{"compound": "bare C54-TiSi2(001) versus amorphous SiO2 with 4.1 OH per nm²", "system": "initial uptake of dicarbonyl(cyclopentadienyl)(ethyl)ruthenium with no inhibitor, precursor at 10 Pa", "method": "transition-state theory on rev-vdW-DF2//r2SCAN+rVV10 (no better than guessing on published processes)", "remark": "this method missed its lab check on sticking probabilities; first steps on ideal surfaces, not a film's selectivity; one patch of a glass that a learned potential made; the slab has a lower form; this approach missed its lab check on selectivity; uptake on SiO2 is rough; uptake on TiSi2(001) may be too high", "decades of uptake selectivity, TiSi2(001) over SiO2, at 150 °C": 6.7, "decades of uptake selectivity, TiSi2(001) over SiO2, at 250 °C": 6.4, "decades of uptake selectivity, TiSi2(001) over SiO2, at 350 °C": 6.2}